HSE06 on r2SCAN geometries run on amorphous InGaZnO4, Ga atom (bonded to 4 O; 3.41 Å from the defect) at an O vacancy (charge +2; the missing O was bonded to 1 In, 1 Ga and 1 Zn; nearest metals Zn at 2.0 Å, Ga at 2.3 Å, In at 2.5 Å, Ga at 3.1 Å and Ga at 3.3 Å) (remark: such values missed their lab check; a learned potential made the glass) finished: quadrupole coupling C_Q of ⁷¹Ga = 18.4 MHz
r2SCAN run on non-crystalline Ga-Zn oxide of metal composition Ga:Zn = 5:1, Ga atom (bonded to 5 O; 2.08 Å from the defect) at an O vacancy holding one H (charge -1; as H on metal; the missing O was bonded to 2 Ga and 2 Zn; nearest metals Ga at 1.4 Å, Ga at 1.7 Å, Ga at 2.1 Å, Ga at 3.0 Å and Ga at 3.6 Å) (remark: such values missed their lab check; a learned potential made the glass; metals trap two of the electrons, and in HSE06 such forms are almost never as stable as charge +1) finished: quadrupole coupling C_Q of ⁷¹Ga = -19.1 MHz, field-gradient asymmetry η = 0.62
r2SCAN run on amorphous InGaZnO_x (In/Ga/Zn molar ratio 1/3/2), Ga atom (bonded to 4 O; 3.23 Å from the defect) at interstitial H (charge -1; as H on metal; nearest metals Zn at 1.6 Å, In at 2.1 Å, Ga at 2.4 Å, Ga at 3.1 Å and Ga at 3.2 Å) (remark: such values missed their lab check; a learned potential made the glass; usually not the lowest form at this charge; includes a lasting rearrangement of the glass) finished: quadrupole coupling C_Q of ⁷¹Ga = 18.6 MHz, field-gradient asymmetry η = 0.77
LAK on r2SCAN geometries run on amorphous InGaZnO_x (In/Ga/Zn molar ratio 2/2/1), Ga atom (bonded to 5 O; 3.16 Å from the defect) at interstitial H (charge +1; as a hydroxyl; nearest metals Ga at 2.4 Å, Ga at 2.4 Å, In at 2.9 Å, In at 3.1 Å and Ga at 3.1 Å) (remark: such values missed their lab check; a learned potential made the glass) finished: quadrupole coupling C_Q of ⁷¹Ga = 8.9 MHz
LAK on r2SCAN geometries run on amorphous InGaZnO_x (In/Ga/Zn molar ratio 2/1/1), Ga atom (bonded to 4 O; 2.34 Å from the defect) at interstitial H (charge -1; as a hydroxyl; nearest metals Ga at 2.3 Å, Ga at 2.4 Å, Zn at 2.6 Å, Zn at 2.6 Å and Zn at 2.6 Å) (remark: such values missed their lab check; a learned potential made the glass; it may ionize in a larger cell; metals trap two of the electrons, and in HSE06 such forms are almost never as stable as charge +1) finished: quadrupole coupling C_Q of ⁷¹Ga = 20.5 MHz
HSE06 on r2SCAN geometries run on Ga2O3 with an amorphous structure, Ga atom (bonded to 4 O at 1.87 to 1.91 Å), sample 3, generated by quenching, no defect introduced (remark: such values missed their lab check; a learned potential made the glass) finished: quadrupole coupling C_Q of ⁷¹Ga = 13.1 MHz
LAK on r2SCAN geometries run on non-crystalline In-Ga oxide of metal composition In:Ga = 1:1, Ga atom (bonded to 4 O at 1.85 to 1.89 Å), sample 3, generated by quenching, no defect introduced (remark: such values missed their lab check; a learned potential made the glass) finished: quadrupole coupling C_Q of ⁷¹Ga = 10.0 MHz
r2SCAN with semicore states run on amorphous InGaZnO_x (In/Ga/Zn molar ratio 1/4/1), Ga atom (bonded to 4 O at 1.82 to 1.86 Å), sample 1, generated by quenching, no defect introduced (remark: such values missed their lab check; a learned potential made the glass) finished: quadrupole coupling C_Q of ⁷¹Ga = 10.1 MHz
r2SCAN run on amorphous In-Ga-Zn oxide (In:Ga:Zn = 1:3:6), Ga atom (bonded to 4 O at 1.83 to 1.88 Å), defect-free, quenched sample 3 (remark: such values missed their lab check; a learned potential made the glass) finished: quadrupole coupling C_Q of ⁷¹Ga = 9.1 MHz, field-gradient asymmetry η = 0.79
r2SCAN run on amorphous InGaZnO_x (In/Ga/Zn molar ratio 1/2/1), Ga atom (bonded to 4 O at 1.78 to 1.94 Å), sample 1, generated by quenching, no defect introduced (remark: such values missed their lab check; a learned potential made the glass) finished: quadrupole coupling C_Q of ⁷¹Ga = 22.6 MHz, field-gradient asymmetry η = 0.57
LAK on r2SCAN geometries run on amorphous InGaZnO_x (In/Ga/Zn molar ratio 2/3/1), Ga atom (bonded to 5 O; 3.93 Å from the defect) at an O vacancy holding one H (charge +1; as H on metal; the missing O was bonded to 2 In and 1 Ga; nearest metals Ga at 1.7 Å, In at 2.1 Å, In at 3.3 Å, In at 3.5 Å and Ga at 3.6 Å) (remark: such values missed their lab check; a learned potential made the glass) finished: quadrupole coupling C_Q of ⁷¹Ga = 14.1 MHz
HSE06 on r2SCAN geometries run on amorphous InGaZnO_x (In/Ga/Zn molar ratio 4/2/3), Ga atom (bonded to 4 O; to 5 O without the defect; 2.82 Å from the defect) at an O vacancy holding one H (charge -1; as H on metal; the missing O was bonded to 3 In; nearest metals In at 1.7 Å, In at 2.1 Å, In at 2.3 Å, Ga at 3.0 Å and Zn at 3.1 Å) (remark: such values missed their lab check; a learned potential made the glass; it may ionize in a larger cell; metals trap two of the electrons, and in HSE06 such forms are almost never as stable as charge +1; the sign means little, as η is near 1) finished: quadrupole coupling C_Q of ⁷¹Ga = 12.1 MHz